{"compound": "ZnN₂H₆Cl", "space_group": "C2/c", "method": "r2SCAN+rVV10", "perceptual lightness L*": 27, "a* value": 2, "b* value": -1, "C*ab": 2}